First-principles data

ZrS2 [P-3m1], 1T polytype, in shear on (0001) along [2-1-10], other stresses relaxed | r2SCAN+rVV10 (remark: the indices depend on the axes' setting, which may be turned 180° about c from the usual one) | bond distance r_Zr–S (bond with the largest elongation, shear strain 0%): 2.566 Å | bond distance r_Zr–S (bond with the largest elongation, shear strain 1.4%): 2.566 Å | bond distance r_Zr–S (bond with the largest elongation, shear strain 3.5%): 2.566 Å | bond distance r_Zr–S (bond with the largest elongation, shear strain 5.2%): 2.566 Å | bond distance r_Zr–S (bond with the largest elongation, shear strain 6.1%): 2.566 Å | bond distance r_Zr–S (bond with the largest elongation, shear strain 7%): 2.566 Å